{"formula": "process e⁻ + Si2H5Cl → SiH2Cl⁻ + SiH3 (DEA, gas phase)", "case": "parent molecule: chlorodisilane", "xc": "r2SCAN-D4//ωB97X-D3(BJ)", "remark": "not checked against measurements", "thermochemical threshold E_th(0 K) [eV]": 1.31}
{"formula": "gas-phase dissociative electron attachment e⁻ + Si(OMe)(OEt) → Si(OEt) + OCH3⁻", "xc": "CCSD(T)//ωB97X-D3(BJ)", "remark": "not checked against measurements", "thermochemical threshold E_th(0 K) [eV]": 3.27}
{"formula": "gas-phase EI fragmentation MoHF3 + e⁻ → [MoHF2]⁺ + F + 2e⁻", "xc": "r2SCAN-D4//ωB97X-D3(BJ)", "remark": "not checked against measurements", "thermochemical threshold E_th(0 K) [eV]": 14.25}
{"formula": "process BCl(AsH3)(g) + e⁻ → B(AsH3)(g) + Cl⁺(g) + 2e⁻", "xc": "B2GP-PLYP-D3(BJ)//ωB97X-D3(BJ)", "remark": "not checked against measurements; the neutral has a lower form", "thermochemical threshold E_th(0 K) [eV]": 17.85}
{"formula": "the gas-phase dissociative ionization e⁻ + GeCl3Br → GeCl2Br + Cl⁺ + 2 e⁻", "xc": "B2GP-PLYP-D3(BJ)//ωB97X-D3(BJ)", "remark": "not checked against measurements", "thermochemical threshold E_th(0 K) [eV]": 16.60}
{"formula": "the gas-phase dissociative electron attachment e⁻ + MoH2Cl4 → MoHCl4⁻ + H", "xc": "B2GP-PLYP-D3(BJ)//ωB97X-D3(BJ)", "remark": "not checked against measurements; the neutral has a lower form", "thermochemical threshold E_th(0 K) [eV]": -1.86}
{"formula": "dissociative electron capture by gaseous ScHCl2 to give ScHCl + Cl⁻", "xc": "ωB97M-V//ωB97X-D3(BJ)", "remark": "not checked against measurements", "thermochemical threshold E_th(0 K) [eV]": 1.58}
{"formula": "gas-phase EI fragmentation pathway MoF5(SH) + e⁻ → [MoF5]⁺ + SH + 2e⁻", "xc": "ωB97M-V//ωB97X-D3(BJ)", "remark": "not checked against measurements", "thermochemical threshold E_th(0 K) [eV]": 11.26}
{"formula": "dissociative attachment of a free electron to MoOCl4 (gas phase, products MoCl4⁻ and O)", "xc": "ωB97M-V//ωB97X-D3(BJ)", "remark": "not checked against measurements; unsure, as CCSD(T) disagrees", "thermochemical threshold E_th(0 K) [eV]": 1.41}
{"formula": "process e⁻ + FeF(CO) → FeF⁻ + CO (DEA, gas phase)", "xc": "B2GP-PLYP-D3(BJ)//ωB97X-D3(BJ)", "remark": "not checked against measurements; spin-contaminated", "thermochemical threshold E_th(0 K) [eV]": 0.15}
{"formula": "dissociative attachment of a free electron to OsO3F2 (gas phase, products OsO3F⁻ and F)", "xc": "B2GP-PLYP-D3(BJ)//ωB97X-D3(BJ)", "remark": "not checked against measurements", "thermochemical threshold E_th(0 K) [eV]": 0.22}
{"formula": "gas-phase dissociative ionization e⁻ + InMe(OSiH3) → In(OSiH3) + CH3⁺ + 2 e⁻", "xc": "ωB97M-V//ωB97X-D3(BJ)", "remark": "not checked against measurements", "thermochemical threshold E_th(0 K) [eV]": 10.29}